First-principles data

Calculations on Cu3AsSe4 in I-42m, #121 with r2SCAN+SOC yield a density of states within about 0.4 eV of the Fermi energy of 0.343 states/eV per atom. With BLYP, we obtain for the (010) surface of GeSi5 in P2/c (10.9 Å film, hydrogen-capped) (remark: doubtful: the cell's symmetry or starting geometry may have kept it from a lower structure) an ionisation energy of 4.78 eV. Calculations on Al7BSb8 in Imm2, #44 with DFT-LDA yield an electron band mass of 0.17 m₀. With PET-OMat-S (machine-learned potential), we obtain for Ni2Co3Ir in P3m1, #156 an average volume per atom of 11.7 Å^3/atom.